Calculated properties

Mg2Zn4SSe5 [P3m1], +0.8% biaxial strain in the (0001) plane / DFT-PBE / εzz (z normal to the (0001) plane): -0.503 %
In3GaO6 [R3], -1.6% isotropic strain within the (0001) plane / DFT-PBEsol / εzz (z normal to the (0001) plane): 1.630 %
Ti3C2Si MAX phase, +1.5% isotropic strain within the (0001) plane / DFT-PBE / εzz (z normal to the (0001) plane): -0.812 %
TiAl3C3 [P6_3/mmc], -1% isotropic strain within the (0001) plane / DFT-PBE / εzz (z normal to the (0001) plane): 0.565 %
InAlO3 [R3], +0.75% isotropic strain within the (0001) plane / DFT-PBEsol / εzz (z normal to the (0001) plane): -0.437 %
wurtzite beryllium telluride, -2.4% isotropic strain within the (0001) plane / DFT-PBE / εzz (z normal to the (0001) plane): 0.783 %
NbW2MoS8 [P3m1], -0.5% biaxial strain in the (0001) plane / r2SCAN+D3(BJ) / εzz (z normal to the (0001) plane): 0.164 %
Al4HfZrC5 [R3m], -1.6% isotropic strain within the (0001) plane / DFT-PBE / εzz (z normal to the (0001) plane): 0.681 %